Calculated properties

When trigonal NiCuP2 [P-3m1] is calculated with DFT (r2SCAN), the heat of formation is -0.20 eV atom⁻¹.

When Sc2InAl3Sb6 [Pm] is calculated with PET-OMat-S (machine-learned potential), the heat of formation is -0.22 eV atom⁻¹.

We ran r2SCAN+SOC on tetragonal Ta2NbC2Si [I4mm] and found that its heat of formation is -0.40 eV atom⁻¹.

In the lab, CoSi2 (Fm-3m) shows a formation enthalpy of -24.6 kcal/mol (298 K). When fluorite-type cobalt disilicide [Fm-3m] is calculated with SCAN, the heat of formation is -0.42 eV atom⁻¹.